* NbS (space group P-6m2): linear response in PBEsol electron-phonon coupling λ 1.11
* Ti3TaIn2C2 (space group P3m1): linear response in PBEsol electron-phonon coupling λ 0.19
* IrSi2 (space group Fm-3m): linear response in PBEsol electron-phonon coupling λ 0.71
* Ba2Hg (space group I4/mmm): linear response in PBEsol electron-phonon coupling λ 0.45
* hexagonal ZrP (space group P63/mmc): linear response in PBEsol electron-phonon coupling λ 0.22
* NaAl2Ge2 (space group P-3m1): linear response in PBEsol electron-phonon coupling λ 0.56
* LiNb2Se4 (space group Pnnm): linear response in r2SCAN electron-phonon coupling λ 1.11
* La2NiPt (space group Amm2): linear response in PBEsol electron-phonon coupling λ 0.49
* A15 Ti3Hg (space group Pm-3n): linear response in PBEsol electron-phonon coupling λ 0.29
* CaIn2 (space group P63/mmc): linear response in r2SCAN electron-phonon coupling λ 0.11
* La2PBr2 (space group P-3m1): linear response in r2SCAN electron-phonon coupling λ 0.27
* Li2MgB2 (space group P-6m2): linear response in r2SCAN electron-phonon coupling λ 0.45
* ZrOsP (space group P-62m): linear response in PBEsol electron-phonon coupling λ 1.85
* LiTiSi (space group P4/nmm): linear response in PBEsol electron-phonon coupling λ 0.28
* CaCoPt2Si2 (space group Cmmm): linear response in PBEsol electron-phonon coupling λ 0.36